Computed values

GaSF, free-standing 2D crystal by AM05 (remark: doubtful) -> E_vac − E_VBM 6.81 eV
(001)-oriented NaCl-type strontium sulphide surface, 17.9 Å film by AM05 -> E_vac − E_VBM 4.19 eV
In4AlP5 [I-4m2], (100) surface, 8.2 Å film by r²SCAN -> E_vac − E_VBM 5.50 eV
indium aluminum antimonide InAl₃Sb₄ [Cm, no. 8], (010) surface plane, 11.1 Å film by HSE -> E_vac − E_VBM 5.16 eV